First-principles data

Within r²SCAN, NaTa2Mo2C4F [P4/nmm, tetragonal] is found to have an E_form of -0.72 eV/atom. Within r²SCAN, Bi2Re2O9 [I4/mmm, tetragonal] is found to have an ε_misfit (best symmetry-preserving match, cubic LaAlO3(001)) of 0.90 %, an area of the smallest supercell lattice-matched to cubic LaAlO3(001) within 2% of 14 Å², a misfit strain for the best simple symmetry-preserving match to cubic LaAlO3(001) of 0.90 % and a misfit strain for the best simple match to cubic LaAlO3(001) of 0.9 %. the LiTa2S4 homobilayer was studied in r²SCAN+rVV10 (remark: this method failed a lab check: work of separation), where its ideal work of separation equals 0.407 J m-2. Within r²SCAN+rVV10, R-3c LaAlO3(10-14) on Pm-3m SrTiO3(110) is found to have a work of separation W_sep of 3.46 J m-2, a d_min (film–substrate) of 1.90 Å and a dipole potential step across the interface of 0.0289 eV. Within r²SCAN+rVV10, the Fm-3m Ag (110)/Pmc21 AlGaN2 (100) [wurtzite (11-20)] interface, coincidence cell 3 (remark: this method failed a lab check: work of separation) is found to have a work of separation W_sep of 1.22 J m-2. Fm-3m ScS(100) on Pm-3m NiAl(110) was studied in r²SCAN+rVV10, where its work of separation W_sep equals 1.43 J m-2, its d_min (film–substrate) equals 2.21 Å and its work function difference (ScS minus NiAl) equals -2.18 eV. the P-6m2 MoP (10-10)/F-43m ZnS (110) interface was studied in r²SCAN+rVV10, where its d_min (film–substrate) equals 2.30 Å and its dipole potential step across the interface equals 0.436 eV. Within HSE06+SOC, GaN/Al0.25Ga0.75N on AlN(0001) is found to have a CBO (Al0.25Ga0.75N − GaN) of 0.297 eV, a computed band gap E_g of GaN of 3.32 eV and a computed band gap E_g of Al0.25Ga0.75N of 3.86 eV. In the lab, the interface of GaN with Al0.25Ga0.75N shows a conduction band offset of 0.36 eV (in size). a P3121 GeO2 (10-10)/P42/mbc SeO2 (100) heterostructure was studied in r²SCAN+rVV10 with HSE06 band edges, where its VBO (GeO2 − SeO2) equals -1.54 eV and its CBO (GeO2 − SeO2) equals -1.13 eV. Within r²SCAN+rVV10 with HSE06 band edges, Fm-3m CsF(110) on Pmn21 Te2SO7(010) is found to have a VBO (CsF − Te2SO7) of 2.27 eV and a CBO (CsF − Te2SO7) of 4.79 eV. Within HSE06+SOC, the junction between In0.5Al0.125Ga0.375As and InAlAs (In content 31.25%), strained to InP (001) is found to have a CBO (In0.3125Al0.6875As − In0.5Al0.125Ga0.375As) of 0.670 eV, a VBO (In0.5Al0.125Ga0.375As − In0.3125Al0.6875As) of 0.214 eV, a computed band gap E_g of In0.5Al0.125Ga0.375As of 0.825 eV and a computed band gap E_g of In0.3125Al0.6875As of 1.71 eV. I41/a CaMoO4(001) on Fd-3m Si(100) was studied in r²SCAN+rVV10 with HSE06 band edges, where its VBO (CaMoO4 − Si) equals -3.56 eV and its CBO (CaMoO4 − Si) equals 0.148 eV.